Calculated properties

crystal, case, functional, remark, transition-state Mo–N distance (reacting atoms) [Å], transition-state Mo–C distance (reacting atoms) [Å]
amorphous Si3N4 with surface densities of 4.3 NH2 and 4.3 NH per nm², "reaction Mo(CO)6 → Mo(CO)5* + CO at a full inhibitor layer of butanal (bound by butanal → C4H8O*; 0.9 per nm²), 1.16 nm² cell", r2SCAN+rVV10, one patch of a glass that a learned potential made; the slab has a lower form, 2.85, 2.74